crystal & space group & case & method & remark & surface energy γ [J/m^2] \\
\hline
vanadium titanium oxide (V$_{2}$TiO$_{5}$) & Cmcm & (010) facet, 9.6-Å-thick slab & GGA-PBEsol & - & 1.01 \\
Ir3Zn & I4/mmm & (100) surface, 5.7 Å film & r2SCAN+D3(BJ) & - & 3.17 \\
Hf-Co-Al compound HfCoAl$_{2}$ & Cmcm & (001) facet, 13.2-Å-thick slab & LDA & doubtful: it includes the strain energy of another functional's geometry & 2.29 \\
Rb2WBr6 & Fm-3m & (111) surface, 6.0 Å film & GGA-PBEsol & - & 0.08 \\
Ir-Rh compound Ir$_{3}$Rh & Pm$\bar{3}$m & (111) facet, 17.6-Å-thick slab & HSE & doubtful: it includes the strain energy of another functional's geometry & 2.65 \\
Mg-Au-In compound Mg$_{3}$Au$_{2}$In & P4/mmm & (101) facet, 6.3-Å-thick slab & GGA-PBEsol & - & 1.00 \\
Cr-Rh compound CrRh$_{2}$ & I4/mmm & (110) facet, 9.4-Å-thick slab & GGA-PBEsol & - & 2.87 \\
Ru-Ni-Al compound RuNi$_{4}$Al$_{5}$ & P4/mmm & (110) facet, 8.2-Å-thick slab & GGA-PBEsol & - & 1.92 \\
Cu2CdGeS4 & I-42m & (100) surface, 8.2 Å film & r²SCAN & - & 0.90 \\
Sc-Ru-Co compound Sc$_{6}$Ru$_{5}$Co & Immm & (001) facet, 6.7-Å-thick slab & MACE-MPA-0 (machine-learned potential) & - & 1.90 \\
CdInSbS & R3m & (11$\bar{2}$0) facet, 8.8-Å-thick slab & r²SCAN & - & 0.32 \\
InAu3Sn3 & R-3 & (10-11) surface, 13.1 Å film & r²SCAN & - & 0.36 \\
Rh-Pt compound Rh$_{5}$Pt$_{2}$ & I4/mmm & (100) facet, 5.4-Å-thick slab & BLYP & doubtful: it includes the strain energy of another functional's geometry & 1.52 \\
rhombohedral barium bismuthate & - & (11$\bar{2}$0) facet, 6.2-Å-thick slab & HSEsol & doubtful: it includes the strain energy of another functional's geometry & 0.68 \\
half-Heusler NaCdAs & - & (110) facet, 13.8-Å-thick slab & GGA-PBEsol & - & 0.39 \\
Nb-Mo compound NbMo$_{6}$ & R$\bar{3}$ & (10$\bar{1}$0) facet, 3.4-Å-thick slab & HSE & doubtful: it includes the strain energy of another functional's geometry & 3.30 \\
hafnium vanadium phosphide (HfV$_{2}$P) & Cmcm & (100) facet, 8.3-Å-thick slab & vdW-DF3-opt2 & doubtful: it includes the strain energy of another functional's geometry & 2.87 \\
Sr2Ag2In & C2/c & (010) surface, 6.1 Å film & PET-MAD-S 1.6 (machine-learned potential) & - & 0.70 \\
Mg-La-Ni-Al compound MgLaNiAl & Cmc2$_{1}$ & (110) facet, 11.9-Å-thick slab & r2SCAN+rVV10 & - & 1.44 \\
titanium niobium oxide (TiNbO$_{4}$) & I4$_{1}$md & (110) facet, 9.4-Å-thick slab & GGA-PBEsol & - & 0.83 \\
ordered Ge$_{0.5}$Si$_{0.5}$O$_{2}$ & Cmmm & (010) facet, 15.3-Å-thick slab & r2SCAN+D3(BJ)-ATM & - & 1.46 \\
Sc-Fe-Ga-Sn compound Sc$_{3}$FeGa$_{3}$Sn$_{2}$ & P$\bar{6}$2m & (10$\bar{1}$0) facet, 18.0-Å-thick slab & r2SCAN+rVV10 & - & 1.23 \\
WGeAs & C2/m & (010) facet, 4.9-Å-thick slab & r²SCAN & - & 1.71 \\
silver antimonide (Ag$_{8}$Sb) & I4/mmm & (100) facet, 8.7-Å-thick slab & MACE-MPA-0 (machine-learned potential) & - & 0.78 \\
GdPtSi & I41md & (110) surface, 7.2 Å film & HISS & doubtful: it includes the strain energy of another functional's geometry & 1.41 \\
BeTlCl3 & C2/m & (110) surface, 6.8 Å film & PET-OMat-S (machine-learned potential) & - & 0.07 \\
TaPt4 & I4/m & (001) surface, 11.7 Å film & r²SCAN & - & 2.25 \\
magnesium lanthanum silver silicide (MgLaAgSi$_{2}$) & I$\bar{4}$m2 & (100) facet, 4.2-Å-thick slab & GGA-PBEsol & - & 1.23 \\
Cr3C2 & R-3c & (0001) surface, 9.1 Å film & SG4 & - & 3.38 \\
Mg2Si & P-62m & (10-10) surface, 18.2 Å film & HSE & doubtful: it includes the strain energy of another functional's geometry & 0.93 \\
cobalt phosphosulfide & P2$_{1}$/c & (010) facet, 5.3-Å-thick slab & r2SCAN+rVV10 & - & 1.71 \\
In2Te3 & R-3c & (0001) surface, 13.3 Å film & PET-OMAD-S (machine-learned potential) & - & 0.01 \\